[PBEsol ΔSCF on HSE06 geometries] Al2O3 on Si(001), Al atom (bonded to 4 O at 1.71 to 1.86 Å; 4.5 Å from the defect's centre; 3.2 Å into the amorphous Al2O3 from the interface) at a Si dangling bond (backed by two Si and one O) (charge 0; spin moment 1 μB; 0.6 Å into the Si from the interface) in a stack (remark: atoms' shifts narrowly missed their lab check; one small model of the interface; the frozen core made Al's shifts 12% off in test molecules): initial-state contribution to the Al 2p core-level shift relative to the mean line position inside defect-free amorphous Al₂O₃ = -0.62 eV, screening contribution to the Al 2p binding-energy shift with respect to the average inside the a-Al₂O₃ without the defect = -0.13 eV
[r2SCAN with HSE06 band edges] zircon-type ZrSiO₄, point defect Agᵢ, in the growth that favours it most, with chemical potentials relative to the elements of 0 eV for Ag (remark: a lower state may be missing; an unsure finite-size correction; not checked against measurements): formation energy in the +3 charge state with the Fermi level at the valence band maximum = -0.32 eV
[r2SCAN meta-GGA] amorphous phase of In-Ga-Zn-O with 1:4:1 cation stoichiometry, Zn atom (bonded to 4 O; 2.48 Å from the defect) at interstitial H (charge +1; as a hydroxyl; nearest metals Ga at 2.4 Å, Zn at 2.5 Å, Ga at 3.1 Å, Ga at 3.2 Å and Ga at 3.3 Å) (remark: such values missed their lab check; a learned potential made the glass; includes a lasting rearrangement of the glass): C_Q(⁶⁷Zn) = -20.4 MHz, quadrupolar asymmetry = 0.24
[HSE06 on r2SCAN geometries] amorphous GaZnO_x (Ga/Zn = 2/1), hydroxyl's H at interstitial H (charge -1; with two electrons trapped on metals) (remark: such values missed their lab check, which had only other elements; a learned potential made the glass; some sites may ionize in a larger cell; some sites aren't minima in HSE06; most sites include a lasting rearrangement of the glass): average absolute value of C_Q(²H) across 34 sites = 0.248 MHz, lowest absolute value of C_Q(²H) across 34 sites = 0.168 MHz, largest absolute ²H quadrupole coupling constant C_Q among 34 sites = 0.314 MHz, 1σ spread in the magnitude of C_Q(²H) across 34 sites = 0.046 MHz, ²H quadrupole coupling constant magnitude C_Q averaged over the 9 sites where the parent O is coordinated by 2 Ga = 0.260 MHz, mean magnitude of the ²H quadrupolar coupling constant C_Q over the 7 sites whose O is bonded to 1 Ga and 1 Zn = 0.279 MHz
[r2SCAN meta-GGA] Ru₂Al₃ (I4/mmm), point defect Brᵢ, most stable site, Br next to 2 Al and 4 Ru, host Al displaced off the lattice sites: closest Br-Al contact = 2.26 Å, closest Br-Ru contact = 2.34 Å, distance from Br to the nearest ideal Al lattice site (vacant) = 1.54 Å
[rev-vdW-DF2] reaction Ru(acac)2(CO)2* → Ru(acac)(CO)2* + acac* on Al-terminated RuAl(100) precovered with 1.9 acac per nm², 1.61 nm² cell, acac: acetylacetonate (remark: this method missed its lab check on clean surfaces' barriers; the barrier may be far too high, as the path may not begin at the reactant's lowest pose; any barrier to entering the layer is left out): energy of the activated complex relative to the reactant in the gas phase = -2.36 eV
[r2SCAN+rVV10] bare, unpassivated (101̄0) AlN, surface Al atom (bonded to 3 N, and to Cl of the adsorbate; 0.1 Å above the adsorbate-free surface's top heavy atom; one of 5 alike) beside reacted TaCl5 (split into Cl4Ta (on Al and N) and Cl (on Al)), coverage 1.08 per nm² (remark: other products may be lower): distance from Al to its nearest bonded N neighbour = 1.85 Å, length of the longest aluminum–nitrogen bond = 1.90 Å, Al–Cl bond length to the adsorbate = 2.19 Å
[r2SCAN on HSE06 geometries] zinc-blende gallium(III) arsenide (F4̄3m), point defect Taᵢ, charge +2, spin 3/2, about Td symmetry: sum of As atomic spin populations = 0.83 electrons, sum of Ga atomic spin populations = 0.39 electrons, sum of Ta atomic spin populations = 1.78 electrons
[r2SCAN meta-GGA] monoclinic ZrO2 (P21/c), Ta on Zr's site next to a vacancy of Zr, charge -3, atom: O with 1 Ta at 1.89 Å and 1 Zr at 2.00 Å, 1.9 Å from the defect: ground-state partial charge on oxygen from Bader analysis = -1.14 e, change in O Bader charge relative to the perfect crystal = 0.16 e
[r2SCAN meta-GGA] Ta₅N₆ (P6₃/mcm), interstitial Nb diffusion: niobium Bader net charge in the minimum-energy state = 1.54 e, m_Nb, lowest-energy state = 0 Bohr magnetons, defect relaxation volume in the ground state = 8.6 Å³, closest Nb-N contact in the lowest-energy structure = 2.17 Å, closest Nb-Ta contact in the lowest-energy structure = 2.73 Å
[r2SCAN meta-GGA] Al,Cl-codoped polar orthorhombic ZrO₂ (Pca2₁) with Al on 3.12% of cation sites and Cl on 1.56% of anion sites, stress-free, one quasi-random Zr31AlO63Cl cell (remark: not checked against measurements): average high-frequency dielectric constant ε∞ = 4.99
[optB88-vdW//rev-vdW-DF2] reaction Ru(PhEt)(chd)* → Ru(cyclo[CH2CHCHCHCHCH])(PhEt)* + H* on Ru(10-15) precovered with 5.9 NH per nm², 1.69 nm² cell, PhEt: ethylbenzene, chd: 1,3-cyclohexadiene (remark: the same calculation in rev-vdW-DF2 missed its lab check on clean surfaces' barriers; the barrier may be far too high, as the path may not begin at the reactant's lowest pose; the layer rearranges into a higher form than its reference, and a lower one may exist; the search may have missed a lower arrangement of the layer; the barrier may be too low, as DFT didn't follow the whole path; the clean surface was searched harder than the layer): coverage-induced shift of the transition-state energy from its clean-surface value, both relative to the gas phase = 2.94 eV
[r2SCAN ΔSCF] amorphous Ga-Zn oxide (Ga:Zn = 5:1), Ga atom (with a share of the trapped electrons; neighbours O at 1.84, 1.97 and 1.98 Å; nearest metal Ga at 2.41 Å; 3.88 Å from the defect) at interstitial H (charge -1; as a hydroxyl; nearest metals Ga at 2.4 Å, Ga at 2.6 Å, Ga at 2.7 Å, Zn at 3.0 Å and Ga at 3.2 Å) (remark: not checked against measurements; a learned potential made the glass; metals trap two of the electrons; without the cell's charged background, about 0.2 eV higher per unit of positive charge): Ga 2p binding energy relative to the average for gallium in the defect-free film = -0.49 eV
[TASK on r2SCAN+rVV10 geometries] a shorted capacitor of polar (Pca21) Hf0.5Zr0.5O2 (001) on Ti-ended TiN(111) and under Pd(111), 8 cation planes thick, ordered alloy, rock-salt TiN and fcc Pd strained to fit the film, abrupt single-domain model, polarization counted from cubic fluorite, polarized away from the top interface (remark: not checked against measurements; the top electrode is strained by up to 5.4%; the film became distorted at an interface): Ez in the film (+z along the out-of-plane polarization) = -10.8 MV/cm
[rev-vdW-DF2] uncoated θ-TaN(0001) whose outermost layer is Ta, ordered monolayer of the phosphonic acid C18H39O3P (R-PO(OH)2 → RPO3H* + ½ H2, R = octadecyl), 3.36 molecules per nm², 1 per cell (remark: a packing that reacted further is lower, so the layer may not last): total number of gauche linkages in the tails = 0 per cell, ⟨N_bonds⟩ (molecule–surface) = 3 per molecule, average length of the bonds between the molecule's oxygen and surface tantalum = 2.27 Å
[PBEsol ΔSCF on r2SCAN geometries] β-trisilicon tetranitride (P6₃/m), point defect Irᵢ, charge -3, atom: Si with 4 N at 1.81 to 1.91 Å and 1 Ir at 2.40 Å, 2.4 Å from the defect (remark: such values missed their lab check; the frozen core may make Si's shifts 10 to 20% too large): ΔBE(Si 2p) vs. defect-free bulk = -2.06 eV
[r2SCAN meta-GGA] cobalt monosilicide (CoSi) (P2₁3), interstitial Br diffusion, on the way Br takes a site of Co and pushes that atom out, at the highest saddle for diffusion in three dimensions, Br next to 2 Co and 3 Si, host Co/Si displaced off the lattice sites: QTAIM atomic charge q(Br) = -0.85 e, volume of the Br atom's Bader basin = 15.2 Å³
[RPBE//rev-vdW-DF2] COOH adsorbed on Ir(211) precovered with 1.6 acac per nm², 1.82 nm² cell, acac: acetylacetonate (remark: the same calculation in rev-vdW-DF2 missed its lab check on clean surfaces; the layer has a lower arrangement that the search missed; the search may have missed a lower arrangement of the layer; the clean surface's cell may differ in width): change in E_ads with respect to the pristine surface (positive = less strongly bound) = -0.06 eV
[rev-vdW-DF2] reaction Ni(CH2CHCH2)(Cp)* → Ni(CH2CHCH)(Cp)* + H* on Si-terminated NiSi2(111) precovered with 5.2 CH2CHCH2 per nm², 1.15 nm² cell (remark: this method missed its lab check on clean surfaces' barriers; the surface itself rearranges; the layer rearranges into a lower form than its reference; the layer has a lower arrangement that the search missed; counts from the reactant's rearranged layer; the top may be too high, as its layer is in a higher form than the reactant's; the search may have missed a lower arrangement of the layer): ETS − EIS, with the adsorbed reactant as initial state = 1.96 eV
[HSE06 (relaxed in HSE06)] one Cl atom replacing one O atom in amorphous In-Ga-Zn oxide (In:Ga:Zn atomic ratio 3:2:1), at an O site originally bonded to Ga at 1.86 Å, Ga at 1.95 Å, In at 2.15 Å (remark: a learned potential made the glass; not checked against measurements; one site in one model; includes a lasting rearrangement of the glass): Fermi level, counted upwards from the conduction band minimum, at which the ion takes two electrons and parts into a neutral O vacancy and a distant ion (charge +1) = 0.99 eV
[r2SCAN meta-GGA] amorphous InGaO_x (In/Ga = 1/2), O atom (bonded to 2 In and 1 Ga; 3.53 Å from the defect) at an O vacancy (charge +2; the missing O was bonded to 2 In and 1 Ga; nearest metals In at 1.6 Å, Ga at 2.6 Å, In at 2.6 Å, Ga at 3.1 Å and Ga at 3.6 Å) (remark: such values missed their lab check; a learned potential made the glass; includes a lasting rearrangement of the glass): ¹⁷O quadrupole coupling constant (C_Q) = 5.32 MHz, quadrupolar asymmetry = 0.38
[ωB97X-D3(BJ)] product complex (PC) for the ligand exchange NiCl₂(g) + Ga(CH₃)₃(g) → Ni(CH₃)Cl(g) + Ga(CH₃)₂Cl(g), triplet: entropy minus the summed entropies of the isolated reactants, all at 1 bar and 298 K = -145.9 J/(mol K), chlorine–gallium interatomic distance for the additional bond joining the reactants = 2.38 Å, Mayer bond order for the additional inter-reactant Cl-Ga bond = 0.49, Hirshfeld charge of the first reactant fragment = -0.01 e, α minus β electron population on the first reactant's atoms = 1.78
[RPBE on rescaled r2SCAN geometries] tantalum disilicide (TaSi₂) (P6₂22), V_Si–B complex, B next to 7 Si and 5 Ta, including the vacancy's formation, B taken from B2H6 with release of H2, removed Si referred to the pure element (remark: not checked against measurements): dissolution energy neglecting zero-point vibrations = 1.51 eV, solution energy including r2SCAN zero-point energy = 1.14 eV
[RPBE//r2SCAN+rVV10] hexacoordinate site on the (011̄2) face of GaF₃, reaction Ga(C2H5)2* + F* + C2H6(g) → Ga(C2H5)3* + HF(g) at a top Ga atom (originally bonded to 6 F), 2.01 nm² cell (remark: not checked against measurements; a state may be metastable): ligand uptake energy (negative = exothermic) = 1.63 eV
[DD-r2SCAN] α-quartz SiO2 (P3221), Al on Si's site next to Sn on Si's site, net spin 2 μB at charge +1 and 1 μB at charge 0, in a metastable form at charge 0 (remark: such values missed their lab check): vertical photoluminescence energy for electron capture at charge +1 = 6.89 eV, vertical optical transition energy for electron ionization at q = 0 = 10.21 eV, vertical optical emission energy, defect to valence band, charge 0 before capture = 0.37 eV, vertical photoionization energy for hole emission from charge state +1 = 3.69 eV
[HSE06 on r2SCAN+rVV10 geometries] Ga-doped monoclinic ZrO₂ (P21/c) with Ga on 6.25% of cation sites and charge-compensating vacancies on 1.56% of O sites, clamped to the polar phase's (001) plane at -3% biaxial strain, in its own lowest orientation, one quasi-random Zr30Ga2O63 cell (remark: not checked against measurements): energy above the polar Pca2_1 film = -48.9 meV per formula unit
[HSE06 hybrid DFT] BN (F-43m), interstitial N, net spin 2 μB at charge +1 and 1 μB at charge 0 (remark: such barriers missed their lab check, and real ones can be far lower): classical hole-capture energy barrier from the crossing of the configuration-coordinate curves, initial charge 0 = 0.57 eV, Marcus-theory energy barrier to hole capture, initial charge 0 = 0.43 eV
[PBEsol on r2SCAN geometries] extra Cd atom in porous OSG (SiCOH) with CH3:Si = 2:3, charge 0, mean over cells (remark: not checked against measurements; the glass is a bond-switching model): barrier for 10 Å migration out of its deepest site = 0.05 eV
[rev-vdW-DF2] Al(CH₃)₃* → Al(CH₃)₂* + CH₃* on D0₂₃ ZrAl₃(110) (Al-terminated) (remark: this method missed its lab check; it probably has a faster way to split; further bonds break past the saddle; the top lies below the separated reactants or products): ETS − EIS, with the adsorbed reactant as initial state = 0.01 eV, energy of the activated complex relative to the reactant in the gas phase = -1.22 eV
[r2SCAN meta-GGA] amorphous Ru₅₀Zr₅₀ with one Zr atom replaced by Sn, mean over sites (remark: a learned potential made the glass): Bader effective charge of Sn, positive for electron loss = 0.00 e, VB(Sn) = 20.5 Å³, on-site magnetic moment of Sn = 0 Bohr magnetons, NN distance around Sn = 2.72 Å
[HISS] Si on Hf's site near the interface of HfO2/SiO2 on Si(001), 4.5 Å into the amorphous HfO2 from interface 3, the second interface of SiO2 with HfO2, at a site bonded to 7 O, Fermi level at the VBM of Si, against Si and hcp Hf (remark: one site in one model; includes a wider rearrangement of the stack; not converged with the cell's size; a hybrid's energy for a metal is a doubtful reference; not checked against measurements): ΔEf, charge state 0 = 3.32 eV
[r2SCAN+rVV10 on rescaled rev-vdW-DF2 geometries] migration of the B atom deeper into ScSi at its Sc-terminated (010) surface, axes c < a < b, 1.7 B atoms/nm², from its most stable site on the surface to that up to 2.15 Å deep (remark: not checked against measurements): effective barrier for the overall process, ZPE not included = 0.65 eV